{"formula": "otherwise H-covered Si(110)", "case": "band of the antisymmetric Ge-H stretch of GeH3 bonded to Ge (one mode per cell) at the reacting site before the step GeH3* → GeH* + H2(g) (at two bonded surface atoms (Ge-GeH3 and Ge-H)), 1.3 nm² cell", "xc": "DFT-PBEsol", "band position (harmonic approximation) [1/cm]": 2075}